Q: What does MACE-MPA-0 (machine-learned potential) give for beta-CuCNS (P6_3mc)?
A: The formation energy is 0.09 eV/atom.